Compound & Symmetry & System & Functional & Remark & Result & experimental value \\
\hline
lutetium orthoaluminate (LuAlO3) & #62 & (010) face & r2SCAN+rVV10 & - & VBM depth below vacuum (semi-local functional) 5.86 eV; CBM depth below vacuum (semi-local functional) -0.89 eV & - \\
MgPo & F-43m & (110) surface, atoms: as cut & r2SCAN+rVV10 & - & VBM depth below vacuum (semi-local functional) 5.00 eV; CBM depth below vacuum (semi-local functional) 3.25 eV & - \\
MgTa2O6 & P42/mnm & (110) surface, atoms: as cut, against: SiC & r²SCAN & - & VBM depth below vacuum (semi-local functional) 8.30 eV; CBM depth below vacuum (semi-local functional) 4.90 eV; electron barrier height from cubic SiC without a hybrid functional -0.42 eV; barrier Φh for holes injected from cubic SiC (no hybrid functional) 2.10 eV; limiting band-offset barrier for carriers from cubic SiC (non-hybrid DFT) -0.42 eV & - \\
MgEr2Se4 (101) surface & #62 & against: water & r2SCAN+rVV10 & about 1.5 eV more on a face of like energy; 4f levels left out & VBM depth below vacuum (semi-local functional) 5.26 eV; CBM depth below vacuum (semi-local functional) 2.83 eV & - \\
CuNbO3F & P-1 & (010) surface & r2SCAN+rVV10 & - & VBM depth below vacuum (semi-local functional) 6.62 eV; CBM depth below vacuum (semi-local functional) 5.49 eV & - \\
KTmHgS3 & Cmcm & (010) surface & r2SCAN+rVV10 & 4f levels left out & VBM depth below vacuum (semi-local functional) 3.70 eV; CBM depth below vacuum (semi-local functional) 1.38 eV & - \\
dicadmium stannate (Cd2SnO4) & #55 & (010) face, against: CdS & r2SCAN+rVV10 & - & VBM depth below vacuum (semi-local functional) 6.30 eV; CBM depth below vacuum (semi-local functional) 5.17 eV & - \\
MnRb2F8 (011) surface & #62 & - & r2SCAN+rVV10 & the crystal distorts in a learned potential & VBM depth below vacuum (semi-local functional) 7.35 eV; CBM depth below vacuum (semi-local functional) 6.67 eV & - \\
HfZnN2 (010) surface & #33 & atoms: as cut & r2SCAN+rVV10 & - & VBM depth below vacuum (semi-local functional) 4.69 eV; CBM depth below vacuum (semi-local functional) 1.79 eV & - \\
CaSrF4 (101) surface & #123 & - & r2SCAN+rVV10 & - & VBM depth below vacuum (semi-local functional) 8.38 eV; CBM depth below vacuum (semi-local functional) 0.86 eV & - \\
CdTlLiSe3 (010) surface & #8 & atoms: as cut & r2SCAN+rVV10 & - & VBM depth below vacuum (semi-local functional) 5.40 eV; CBM depth below vacuum (semi-local functional) 4.47 eV & - \\
MgAlON & Pca21 & (010) surface, against: water & r²SCAN & - & VBM depth below vacuum (semi-local functional) 4.26 eV; CBM depth below vacuum (semi-local functional) 0.68 eV & - \\
titanium(IV) carbonate (Ti(CO3)2) & #147 & (0001) face & r2SCAN+rVV10 & - & VBM depth below vacuum (semi-local functional) 8.04 eV; CBM depth below vacuum (semi-local functional) 5.38 eV & - \\
HgBiCsTe3 (100) surface & #63 & atoms: as cut, against: water & r2SCAN+rVV10 & - & VBM depth below vacuum (semi-local functional) 5.11 eV; CBM depth below vacuum (semi-local functional) 4.34 eV & - \\
Rb2SrSe2O6 (0001) surface & #166 & against: water & r2SCAN+rVV10 & - & VBM depth below vacuum (semi-local functional) 5.31 eV; CBM depth below vacuum (semi-local functional) 1.05 eV & - \\
YLa3O6 (110) surface & #206 & - & r²SCAN & from the mean of two faces 0.8 eV apart & VBM depth below vacuum (semi-local functional) 4.42 eV; CBM depth below vacuum (semi-local functional) 0.92 eV & - \\
ordered inverse spinel dizinc stannate (001) surface & #91 & - & r2SCAN+rVV10 & - & VBM depth below vacuum (semi-local functional) 6.50 eV; CBM depth below vacuum (semi-local functional) 4.52 eV & Zn2SnO4 (Fd-3m): ionisation energy = 7.94 eV, electron affinity = 4.33 eV \\
zinc orthosilicate (Zn2SiO4) & #122 & (110) face, atoms: as cut & r²SCAN & - & VBM depth below vacuum (semi-local functional) 8.51 eV; CBM depth below vacuum (semi-local functional) 5.11 eV & - \\
Ga2ZnSiAs4 (110) surface & #121 & atoms: as cut & r2SCAN+rVV10 & - & VBM depth below vacuum (semi-local functional) 5.17 eV; CBM depth below vacuum (semi-local functional) 3.87 eV & - \\
AlMgH5 (010) surface & #20 & - & r²SCAN & - & VBM depth below vacuum (semi-local functional) 5.67 eV; CBM depth below vacuum (semi-local functional) 1.75 eV & - \\
Mn2SrF6 (101) surface & #62 & - & r2SCAN+U+rVV10 & edges about 0.3 eV deeper on a face of like energy & VBM depth below vacuum (semi-local functional) 5.71 eV; CBM depth below vacuum (semi-local functional) 1.71 eV & - \\
MgZrN2 & I41/amd & (100) surface & r²SCAN & - & VBM depth below vacuum (semi-local functional) 4.24 eV; CBM depth below vacuum (semi-local functional) 3.23 eV & - \\
ScSbS3 (010) surface & #62 & atoms: as cut & r2SCAN+rVV10 & - & VBM depth below vacuum (semi-local functional) 5.24 eV; CBM depth below vacuum (semi-local functional) 3.60 eV & - \\
sodium yttrium double sulfate (NaY(SO4)2) & #12 & (10-1) face, atoms: as cut & r2SCAN+rVV10 & - & VBM depth below vacuum (semi-local functional) 7.95 eV; CBM depth below vacuum (semi-local functional) 2.19 eV & - \\
Ba3In2O6 & I4/mmm & (001) surface, against: water & r²SCAN & - & VBM depth below vacuum (semi-local functional) 4.43 eV; CBM depth below vacuum (semi-local functional) 3.03 eV & - \\
dipotassium magnesium dicarbonate (K2Mg(CO3)2) & #166 & (0001) face, atoms: as cut & r2SCAN+rVV10 & - & VBM depth below vacuum (semi-local functional) 3.38 eV; CBM depth below vacuum (semi-local functional) -1.48 eV & - \\
MoMg3O6 (11-20) surface & #148 & - & r2SCAN+rVV10 & edges about 0.5 eV higher on a face of like energy & VBM depth below vacuum (semi-local functional) 6.75 eV; CBM depth below vacuum (semi-local functional) 3.99 eV & - \\
MgZrO3 & R-3 & (0001) surface & r²SCAN & about 1.3 eV more on a face of like energy & VBM depth below vacuum (semi-local functional) 6.06 eV; CBM depth below vacuum (semi-local functional) 0.96 eV & - \\
MoSc2O6 (10-10) surface & #150 & - & r2SCAN+rVV10 & - & VBM depth below vacuum (semi-local functional) 8.41 eV; CBM depth below vacuum (semi-local functional) 5.73 eV & - \\
RbAg3Te2 & C2/m & (001) surface, atoms: as cut & r2SCAN+rVV10 & - & VBM depth below vacuum (semi-local functional) 2.03 eV; CBM depth below vacuum (semi-local functional) 1.41 eV & - \\
WNa3KO5 (110) surface & #12 & - & r2SCAN+rVV10 & - & VBM depth below vacuum (semi-local functional) 5.46 eV; CBM depth below vacuum (semi-local functional) 1.21 eV & - \\
dibismuth tetroxide (BiO2) & #15 & (100) face, against: InP & r2SCAN+rVV10 & - & VBM depth below vacuum (semi-local functional) 5.65 eV; CBM depth below vacuum (semi-local functional) 4.30 eV & - \\